Computed values

| Compound | Symmetry | Case | Method | WF [eV] |
|---|---|---|---|---|
| orthorhombic Al4 Ga2 La1 | Cmmm | (100) surface, t_film = 8.5 Å | DFT-r2SCAN | 4.0 |
| hexagonal As1 Co2 Te2 | P63/mmc | 2D sheet, N = 4 layers | vdW-DF3-opt2 | 4.9 |
| cubic Ni1 Sb1 Te1 | P213 | (001) surface, t_film = 6.3 Å | DFT-r2SCAN | 4.6 |
| hexagonal Al3 Au1 Pt2 Zr3 | P-62m | (10-10) surface, t_film = 17.7 Å | rVV10 | 3.9 |